First-principles data

Formula; System; Functional; Remark; Quadrupole coupling eQVzz/h of ⁴⁷Ti [MHz]
rutile O2Ti; Va_{O} defect, charge 0, spin 1, about C1 symmetry, nucleus: Ti with 6 O at 1.98 to 2.05 Å, 7.52 Å from the atom with the most spin; r2SCAN on HSE06 geometries; not checked against measurements; 18.6